PBEsol gives PtSi (amorphous) (melted and then quenched) (remark: a learned potential made the glass) a shortest distance from Pt to the nearest Pt of 2.63 Å, a shortest distance from Pt to the nearest Si of 2.26 Å and a shortest distance from Si to the nearest Si of 2.33 Å.